DFT results

Crystal & Symmetry & Case & expt. & Theory & Remark & Average electron effective mass [m₀] \\
\hline
KMgBiF6 & #149 & at 3 GPa & - & rSCAN & - & 1.38 \\
lithium gallium sulfide & #38 & - & - & SOGGA & - & 0.23 \\
CdI2-type hafnium disulphide & - & +2% strain along the [0001] axis, no transverse cell relaxation & - & LDA & - & 0.56 \\
BaSrH2Br4 & #1 & P1 site ordering, fraction of unlike pairs = 67% & - & PBEsol & - & 0.73 \\
B8 magnesium telluride & - & - & - & LDA & - & 0.26 \\
CsRbAgBi & Amm2 & - & - & optB88-vdW & - & 0.18 \\
C2H8N2 & #14 & at 4 GPa & - & HSE06+D3 & - & 0.58 \\
Hf2Sn3S2Se8 & #156 & - & - & r2SCAN+D3(BJ) & - & 0.54 \\
PSe2 & #5 & - & - & rev-vdW-DF2 & doubtful: it relaxed to a cell whose proportions differ from the given one's by over 8% & 0.70 \\
hexagonal La2O3 & P-3m1 & -2% uniaxial strain along [11-20] & - & LAK & doubtful & 1.36 \\
Cd3STe2 & #44 & - & - & EV93 & - & 0.13 \\
Pb2SiS4 & P21/m & - & - & MS-B86bl & - & 0.44 \\
Al2Se3S2 & Cm & +1% uniaxial strain along [010] & - & HSE06 & - & 0.61 \\
ZnTe & P6422 & -3.6% biaxial strain in the (11-20) plane & unstrained ZnTe (phase not stated): electron mass = 0.124 m_e (1.5 K, polaron mass) & HSE06 & - & 0.09 \\
AgCd2GaS4 & Pmn21 & -3% biaxial strain in the (001) plane & - & r2SCAN & - & 0.17 \\
KBrI6 & #166 & - & - & PBEsol & - & 0.21 \\
CH6BF4N3 & R3m & - & - & r2SCAN+D3(BJ) & - & 2.31 \\
C4H20Cl6Ir2O6 & #2 & (001) biaxial strain, ε = +1.6% & - & r2SCAN+D3(BJ)-ATM & doubtful & 4.14 \\
brownmillerite Sr2In2O5 & - & under biaxial strain of +1.6% in the (100) plane, other dimensions fixed & - & r2SCAN & - & 0.31 \\
Be8CoIrAl2 & #115 & uniaxial strain ∥ [100]: -0.5% & - & r2SCAN & doubtful & 0.37 \\
Mg4SnTe5 & #44 & - & - & PBEsol & - & 0.63 \\
Ca6SO2Cl6 & #162 & - & - & r2SCAN+D3(BJ)-ATM & - & 0.84 \\
K5AuAs2 & #166 & - & - & TASK & doubtful & 0.33 \\
silyl fluoride & #14 & +2.25% shear deformation between [001] and [010] & - & LDA & - & 1.10 \\